We ran r²SCAN on r²SCAN+rVV10 geometries on an F atom (bonded to C, and to Hf of the surface; one of 2 alike) of intact adsorbed CHF3 on bare m-HfO2(001) surface (coverage 0.95 per nm²) (remark: the surface is metastable, as it has a lower form; a bond of the surface opens) and found that its ground-state QTAIM charge of F is -0.67 e, its Bader atomic charge q(F) in the core-hole final state, hole charge counted is 0.04 e, its increase in the adsorbate's Bader electron population with the core hole (an overestimate of the charge transfer) is 0.10 and its range (max − min) of F 1s shifts over like atoms in the initial-state approximation is 0.18 eV.